DFT results

HfPtNi4 intermetallic (No. 216) (+3.38% shear strain between [001] and [110]) was studied in vdW-DF2, where its density of states within about 0.2 eV of the Fermi level equals 0.976 states/eV per atom.

Within mBEEF, Tl2Cu2SnSe4 (C2/m) is found to have a density of states within about 0.2 eV of the Fermi level of 0.238 states/eV per atom.

Within SCAN, Al4Sb3Se (Cmmm) (on the lattice of Sc4Sb3Se) is found to have a density of states within about 0.2 eV of the Fermi level of 0.447 states/eV per atom.

TaPtS2Se2 (P2/m) (at 4 GPa) was studied in optB88-vdW, where its density of states within about 0.2 eV of the Fermi level equals 0.547 states/eV per atom.

WRu2Pt intermetallic (No. 38) (-3% biaxial strain in the (001) plane, other dimensions held) was studied in r²SCAN, where its density of states within about 0.2 eV of the Fermi level equals 0.675 states/eV per atom, its energy relative to the unstrained cell equals 63.81 meV/atom and its mean in-plane stress, positive in tension equals -25.12 GPa.

Within GGA-PBEsol, Sr4Al2Ge2BiAs (No. 6) is found to have a density of states within about 0.2 eV of the Fermi level of 0.255 states/eV per atom.

Within PBEsol+SOC, CrMn2Ni intermetallic (No. 225) (remark: doubtful) is found to have a density of states within about 0.2 eV of the Fermi level of 1.270 states/eV per atom, a largest spin moment on one atom of 2.999 μB and a largest orbital moment on one atom, in size of 0.045 μB.

Cu3AsS2Se2 (No. 42) was studied in vdW-DF3-opt1, where its density of states within about 0.2 eV of the Fermi level equals 0.233 states/eV per atom.

the zirconium ruthenium silicide Zr2RuSi2 (No. 71) was studied in LDA, where its density of states within about 0.2 eV of the Fermi level equals 0.578 states/eV per atom.

Within optB86b-vdW, the ruthenium selenide RuSe4 (No. 12) is found to have a density of states within about 0.2 eV of the Fermi level of 0.326 states/eV per atom.

Cr4Zn2CP (No. 164) was studied in LDA, where its density of states within about 0.2 eV of the Fermi level equals 1.021 states/eV per atom.

Within PBEsol+SOC, MgCo4In3 (P4/mmm) is found to have a density of states within about 0.2 eV of the Fermi level of 0.483 states/eV per atom.

Within mBEEF, the lanthanum copper aluminum germanide La2Cu3Al4Ge (No. 115) (on the lattice of La2Au3Al4Ge) is found to have a density of states within about 0.2 eV of the Fermi level of 0.412 states/eV per atom.

SrTiSb (I4/mmm) was studied in v2-sregTM, where its density of states within about 0.2 eV of the Fermi level equals 1.079 states/eV per atom.

RuCu3Al4 (P4/mmm) was studied in TM, where its density of states within about 0.2 eV of the Fermi level equals 0.365 states/eV per atom.

GeSi6C (No. 38) (-1.5% uniaxial strain along [001]) was studied in MVS, where its density of states within about 0.2 eV of the Fermi level equals 0.061 states/eV per atom.